Simulation summary

Formula	Space group	Method	Calculated band gap [eV]
GaNi4Si	Pmn2_1	r2SCAN	0.00
HgBi2O2Se2	P-4m2	HSE06+D3	0.70
K2Si4S9	P1	HSE06	3.60
ZrKCs2F6	I4/mmm	r2SCAN	0.52